First-principles data

Task: estimate the r²SCAN ΔSCF on HSE06 geometries result for a Si atom (bonded to 1 H at 1.49 Å, 1 O at 1.63 Å and 2 Si at 2.29 to 2.32 Å; bonded to the added H; 2.3 Å into the Si from the interface) at an O vacancy with added H (charge 0; spin moment 1 μB; 1.1 Å into the Si from the interface) in a stack of SiO2/Si(001) (model 2) (remark: atoms' shifts narrowly missed their lab check; one small model of the interface; the mean of any spin-split line; the passivant doesn't stay bonded at the defect; the frozen core made Si's shifts 12% too large in test molecules).
Answer: ΔE_B(Si 2p) relative to the same atom in the defect-free system -0.29 eV